At the DFT (r2SCAN) level, Li1 O6 Ta1 Te1 (P-31c, trigonal) shows a calculated least direct gap of 3.19 eV.
According to r²SCAN+rVV10, Ag1 B1 Se2 (I-42d, tetragonal) has a formation energy of -0.1 eV per atom.